Crystal & System & Theory & θ_max(Cl–Hf–P) [°] \\
\hline
gaseous HfCl4(PH3) & name: tetrachloro(phosphine)hafnium & ωB97X-D3(BJ) & 179 \\